Simulation summary

TaCoGe in F-43m, interstitial H; DFT-r2SCAN; net spin moment change of the simulation cell after inserting one hydrogen atom 0.00 Bohr magnetons